Simulation summary

[HISS] wurtzite gallium mononitride, cadmium-silicon pair (Cd_Ga–Si_Ga), μ_tot(q = +1) = 1 μB, μ_tot(q = 0) = 0 μB (remark: such values missed their lab check): emission width at 0 K (electron capture at charge +1) = 0.43 eV
[r2SCAN] wurtzite AlN (P63mc), Cd on Al's site, net spin 2 μB at charge +1 and 1 μB at charge 0 (remark: such values missed their lab check): emission width at 0 K (electron capture at charge +1) = 0.41 eV
[DD-r²SCAN] monoclinic HfO2 (P21/c), interstitial F, net spin 1 μB at charge 0 and 0 μB at charge -1, in a metastable form at charge -1 (remark: such values missed their lab check): emission width at 0 K (electron capture at charge 0) = 0.63 eV
[HISS] diamond cubic elemental silicon (Fd-3m, #227), boron in an interstitial position, μ_tot(q = 0) = 1 μB, μ_tot(q = -1) = 0 μB (remark: one charge is never the lowest (negative U); such values missed their lab check): emission width at 0 K (hole capture at charge -1) = 0.16 eV
[DD-r²SCAN] zinc-blende SiGe (F-43m), interstitial Ge, an ordered alloy, net spin 0 μB at charge +2 and 1 μB at charge +1 (remark: one charge is never the lowest (negative U); such values missed their lab check): emission width at 0 K (electron capture at charge +2) = 0.07 eV, emission width at 0 K (hole capture at charge +1) = 0.10 eV
[r2SCAN] cubic diamond (carbon), copper at a substitutional site, μ_tot(q = 0) = 3 μB, μ_tot(q = -1) = 2 μB (remark: such values missed their lab check): emission width at 0 K (hole capture at charge -1) = 0.22 eV
[HISS] β-trisilicon tetranitride, silicon-site gold, net magnetization 0 μB (q = -1), 1 μB (q = -2), metastable geometry for q = -1 (remark: a lower electronic state was found; such values missed their lab check): emission width at 0 K (electron capture at charge -1) = 0.46 eV, emission width at 0 K (hole capture at charge -2) = 0.45 eV
[r2SCAN] 4H-carborundum, interstitial carbon, μ_tot(q = +1) = 1 μB, μ_tot(q = 0) = 2 μB (remark: the spin is unsure; such values missed their lab check): emission width at 0 K (electron capture at charge +1) = 0.43 eV, emission width at 0 K (hole capture at charge 0) = 0.41 eV
[r2SCAN] monoclinic ZrO2 (P21/c), Si on Zr's site, net spin 1 μB at charge -1 and 0 μB at charge -2 (remark: a lower electronic state was found; one charge would lose its carrier to a band; the host also self-traps holes; such values missed their lab check): emission width at 0 K (hole capture at charge -2) = 0.59 eV
[HSE06] diamond-cubic Ge (Fd-3m), Bi on Ge's site next to a vacancy of Ge, net spin 1 μB at charge 0 and 2 μB at charge -1 (remark: the spin is unsure; depends on the cell's size; such values missed their lab check): emission width at 0 K (electron capture at charge 0) = 0.04 eV, emission width at 0 K (hole capture at charge -1) = 0.03 eV
[DD-r²SCAN] cubic boron nitride, nitrogen-site oxygen, μ_tot(q = 0) = 1 μB, μ_tot(q = -1) = 0 μB (remark: one charge is never the lowest (negative U); such values missed their lab check): emission width at 0 K (hole capture at charge -1) = 0.85 eV
[HSE06] α-aluminum(III) oxide (R-3c, #167), aluminum-site osmium, μ_tot(q = +1) = 2 μB, μ_tot(q = 0) = 1 μB (remark: such values missed their lab check): emission width at 0 K (electron capture at charge +1) = 0.72 eV, emission width at 0 K (hole capture at charge 0) = 0.70 eV
[HISS] monoclinic indium gallium zinc oxide (InGaZnO4) (P2/m, #10), oxygen-site nitrogen, ordered-cation model, O site with local environment Ga×2, Zn×2, mean 1.99 Å, N↑ − N↓ equivalent to 2 μB at q = +3 and 1 μB at q = +2 (remark: one charge is never the lowest (negative U); the spin is unsure; an unsure charge correction; such values missed their lab check): emission width at 0 K (electron capture at charge +3) = 0.52 eV
[r2SCAN] α-quartz SiO2 (P3221), Mg on Si's site next to Sn on Si's site, net spin 1 μB at charge -1 and 0 μB at charge -2, in a metastable form at charge -2 (remark: such values missed their lab check): emission width at 0 K (electron capture at charge -1) = 0.65 eV, emission width at 0 K (hole capture at charge -2) = 0.50 eV
[DD-r²SCAN] zincblende gallium monophosphide (F-43m, #216), gallium-site technetium, μ_tot(q = 0) = 0 μB, μ_tot(q = -1) = 1 μB (remark: such values missed their lab check): emission width at 0 K (electron capture at charge 0) = 0.15 eV, emission width at 0 K (hole capture at charge -1) = 0.15 eV
[HSE06] beta-gallium sesquioxide, oxygen-site arsenic, O site with 3 Ga ligands, mean bond length 1.91 Å, net spin moment 1 μB when the charge is +2 and 0 μB when it is +1, metastable geometry at charge +1 (remark: one charge is never the lowest (negative U); such values missed their lab check): emission width at 0 K (electron capture at charge +2) = 0.50 eV